Crystal  Space group  System  Functional  Remark  E_vac − EF [eV]  experimental value
β-tin Si  I41/amd  (110) surface, 16.9 Å film  PBEsol  -  4.78  Si (Fd-3m): work function 4.7 eV (single crystal, (110) face, clean reconstructed surface)
Ca₂SnGe  -  (010) surface slab, thickness t ≈ 9 Å (ordered-cell indices)  r2SCAN  -  3.54  -
monoclinic HfZrSe₂Te₂  #10  nanosheet, 2 layers thick  PBEsol  -  5.02  -
AgCuIn4  I422  (100) surface, 13.5 Å film  PBEsol  -  4.10  -
rhombohedral Mo₂N(101̄1) surface  #166  4.9 Å thick  PBEsol  -  4.28  Mo2N (phase not stated): work function 5.33 eV
monoclinic MoAs₂(1 0 0) surface  #12  11.8 Å thick  PBEsol  -  4.55  -
Ru  -  (0001) surface slab, ~13 Å thick, outermost Ru replaced by Pt  r2SCAN  -  5.48  -
hexagonal NbB₂(112̄0) surface  -  9.3 Å thick  WC  -  4.62  NbB2 (P6/mmm): work function 3.65 eV (probably effective work function, type uncertain, thermionic emission)
β-FeP₄(0 0 1) surface  #15  19.2 Å thick  LDA  doubtful  5.40  -
monoclinic HfTiSi₂(0 1 0) surface  #11  7.4 Å thick  PBEsol  -  3.83  -
orthorhombic ZrTiSi₂(1 0 0) surface  #31  5.6 Å thick  PBE  -  3.87  -
B20 RuGe(0 0 1) surface  #198  12.2 Å thick  PBE  -  4.55  -
monoclinic Ru₅Rh(1 0 0) surface  #12  6.5 Å thick  r2SCAN  -  5.20  -
rhombohedral YScIn₂N₄(112̄0) surface  #166  8.3 Å thick  LDA  -  4.13  -
monoclinic Y₂AlSnSi₂(0 1 0) surface  #12  4.2 Å thick  PBE  -  3.28  -
galena (PbS)  #225  (1 1 0) surface, 6.3 Å thick  LDA  -  4.41  PbS (Fm-3m): work function 4.8 eV